First-principles data

Crystal	Space group	Method	Remark	Effective mass of electrons [m₀]
InAl3P2Sb2	R3m	r2SCAN	-	0.14
Na<sub>2</sub>S<sub>4</sub>ScY	P2/m	r2SCAN+D3(BJ)	doubtful	0.68
ordered Mg<sub>0.5</sub>Cd<sub>0.5</sub>GeP<sub>2</sub>	I-4	BEEF-vdW	-	0.12
ordered LiZnP<sub>0.5</sub>Sb<sub>0.5</sub>	R3m	r2SCAN	-	0.13
KS<sub>2</sub>Sc	P-3m1	WC	-	0.82
K<sub>2</sub>O<sub>6</sub>WZr	Fm-3m	LAK	doubtful	0.51
Al<sub>2</sub>As<sub>5</sub>BGaIn	Cm	r2SCAN+SOC	-	0.34
Ag<sub>3</sub>CsK<sub>2</sub>Sb<sub>2</sub>	R-3m	r2SCAN+D3(BJ)-ATM	-	0.28